{"formula": "Au3Cu", "sg": "Pm-3m", "case": "Pt(Au) center, substitution level 1/24", "xc": "OFR2", "remark": "doubtful: it includes the strain energy of another functional's geometry", "substitution energy [eV]": -0.2}
{"formula": "VRhNiZn", "sg": "P4mm", "xc": "HSE", "density of states within about 0.2 eV of the Fermi level [states/eV per atom]": 0.695, "mean Fermi velocity [10⁵ m/s]": 4.001}
{"formula": "CuClI", "sg": "C2/m", "xc": "r2SCAN+D3(BJ)", "lattice constant a [Å]": 12.52, "lattice constant b [Å]": 3.474, "lattice constant c [Å]": 7.149, "density [g/cm³]": 4.831, "mean distance to the nearest neighbour [Å]": 2.398, "β of the conventional cell [°]": 92.82}
{"formula": "RbNa2TaSe4", "sg": "I-42m", "case": "Br(Se) center, substitution level 1/16", "xc": "MVS", "remark": "doubtful", "net spin moment of the cell [μB]": 1}
{"formula": "SrBi2SnO6", "sg": "R3", "case": "neutral Bi vacancy (site 1 of 2), 30-atom cell, from the pure elements", "xc": "rSCAN", "remark": "doubtful: it includes the strain energy of another functional's geometry", "formation energy [eV]": 5.0}
{"formula": "W2SnS4Se2", "sg": "Cm", "xc": "r2SCAN+D3(BJ)", "volume [Å³/atom]": 21}
{"formula": "Cs4FeO3", "sg": "P-1", "case": "neutral Vac(O) center (7-fold site), 32-site supercell, all Δμ = 0 relative to the elemental phases", "xc": "r2SCAN+rVV10", "remark": "doubtful: it includes the strain energy of another functional's geometry", "formation energy [eV]": 5.0}
{"formula": "CsKIn2F6", "sg": "R3", "xc": "N12", "hole mass (harmonic mean over directions) [m_e]": 1.968, "energy of mixing from KInF3 and CsInF3 in the R-3 structure [meV/atom]": 8.089}
{"formula": "SrGaSi", "sg": "P-6m2", "case": "(11-20) face, 10.4 Å thick layer", "xc": "HSE12s", "work function [eV]": 3.7}
{"formula": "TlFeSe2", "sg": "C2/m", "case": "(100) face, 10.3 Å thick layer", "xc": "optB88-vdW", "remark": "not the ground state; doubtful: it includes the strain energy of another functional's geometry", "surface energy [J/m2]": 0.4}
{"formula": "gamma-molybdenum monocarbide", "sg": "P-6m2", "case": "Sb(Mo) center, substitution level 1/18", "xc": "r²SCAN", "lattice constant a [Å]": 2.924, "lattice constant c [Å]": 2.833, "mean distance from the doped site to its 6 nearest neighbours [Å]": 2.327, "change in volume per atom [%]": 1.476}
{"formula": "Rb5AgSb2", "sg": "R-3m", "case": "neutral Vac(Sb) center, 32-atom supercell", "xc": "MS-PBEl", "remark": "doubtful: the moment doesn't fit the electron count, so bands are partly filled on this k-mesh", "computed widest gap near the Fermi level [eV]": 0.812, "computed gap between filled and empty levels [eV]": 0.000}
{"formula": "Ba2SnBi2", "sg": "P4/mbm", "case": "(100) face, 8.4 Å thick layer", "xc": "r2SCAN+SOC", "work function [eV]": 2.5}
{"formula": "Hf2PtS3Se3", "case": "neutral Vac(S) center (site 1 of 3) in a sheet, 27-atom supercell", "xc": "GGA-PBEsol", "ionization potential [eV]": 5.6}
{"formula": "Tl3InTe2", "sg": "Cm", "xc": "GGA-PBEsol", "formation energy [eV/atom]": -0.2}
{"formula": "Tl2HSBr", "sg": "P21/m", "case": "(100) face, 12.0 Å thick layer", "xc": "HSEsol", "ionization potential [eV]": 5.5}
{"formula": "LaThPt4Si4", "sg": "Cmmm", "xc": "r2SCAN+SOC", "density of states within about 0.4 eV of the Fermi level [states/eV per atom]": 0.521}
{"formula": "TaIrSi", "sg": "F-43m", "case": "Ge(Si) center, substitution level 1/16", "xc": "HSEsol", "computed widest gap near the Fermi level [eV]": 1.392, "computed gap between filled and empty levels [eV]": 1.392}
{"formula": "Al4GaB7P12", "sg": "P3m1", "case": "dopants far apart", "xc": "optB86b-vdW", "remark": "doubtful: it includes the strain energy of another functional's geometry", "interaction energy of the pair (negative for attraction) [eV]": -0.617}
{"formula": "KH3Cu2P2O8F2", "sg": "C2/m", "case": "neutral Vac(H) center (1-fold site), 36-atom supercell", "xc": "r2SCANh", "remark": "doubtful: the moment doesn't fit the electron count, so bands are partly filled on this k-mesh", "computed widest gap near the Fermi level [eV]": 2.234, "computed gap between filled and empty levels [eV]": 0.000, "net spin moment of the cell [μB]": 4, "largest spin moment on one atom [μB]": 0.834}
{"formula": "Sr2InSn", "sg": "Fm-3m", "xc": "GGA-PBEsol", "bulk modulus [GPa]": 33}
{"formula": "AgBiF4", "sg": "I41md", "case": "(100) face, 11.5 Å thick layer", "xc": "HSE", "computed smallest direct gap [eV]": 3.833}
{"formula": "VOF (vanadium(III) oxyfluoride)", "sg": "Pnma", "case": "(100) face, 10.5 Å thick layer", "xc": "HISS", "remark": "doubtful: it includes the strain energy of another functional's geometry", "surface energy [J/m2]": 0.9}
{"formula": "CrGeO4", "sg": "I41md", "xc": "GGA-PBEsol", "bulk modulus [GPa]": 248}
{"formula": "La2BiSbTe2", "sg": "P-4m2", "case": "W(Bi) center, substitution level 1/4", "xc": "r²SCAN", "remark": "doubtful: the moment doesn't fit the electron count, so bands are partly filled on this k-mesh", "computed gap between filled and empty levels [eV]": 0.000}
{"formula": "MnSnSe4", "sg": "C2/m", "case": "sheet, 1 layer", "xc": "LDA", "magnetic moment [μB/atom]": 0.5}
{"formula": "Hf2TiZrO8", "sg": "I-4", "case": "neutral Zr(Hf) center (8-fold site), 48-site supercell, all Δμ = 0 relative to the elemental phases", "xc": "r2SCAN+D3(BJ)-ATM", "remark": "doubtful: it includes the strain energy of another functional's geometry", "formation energy [eV]": 0.1}
{"formula": "SrMgCu2Ga2", "sg": "C2/m", "case": "In(Mg) center, substitution level 1/4", "xc": "SevenNet-0 (machine-learned potential)", "substitution energy [eV]": 0.3}
{"formula": "Ge2C", "sg": "I41/amd", "case": "neutral O interstitial, 30-atom cell, C-rich", "xc": "SevenNet-0 (machine-learned potential)", "remark": "doubtful: it relaxed to a cell whose proportions differ from the given one's by over 8%", "formation energy [eV]": -1.9}
{"formula": "Pd3InSn", "sg": "C2/m", "case": "(100) face, 14.6 Å thick layer", "xc": "r²SCAN", "computed band gap [eV]": 0.0}
{"formula": "CsYCdBr6", "sg": "P312", "case": "neutral Li(i) center, 27-site supercell, all Δμ = 0 relative to the elemental phases", "xc": "TPSS", "remark": "doubtful: it includes the strain energy of another functional's geometry", "formation energy [eV]": -0.3}
{"formula": "Ba3Zn2Ge4", "sg": "C2/m", "case": "(110) surface, 8.2 Å film", "xc": "HSE", "remark": "doubtful: it includes the strain energy of another functional's geometry", "surface energy [J/m2]": 0.7}